When tetragonal PtPdGe4 (platinum palladium germanide) (P4/mmm) is calculated with AM05, the volume per atom is 17.9 Å3/atom.